Computed values

Crystal & Space group & Functional & Average phonon frequency of the Ni atoms [cm-1] & Average phonon frequency of the Cr atoms [cm-1] & Average phonon frequency of the Ti atoms [cm-1] & Average phonon frequency of the S atoms [cm-1] \\
\hline
NiCrTiS4 & Imma & DFT-r2SCAN & 177 & 219 & 180 & 272 \\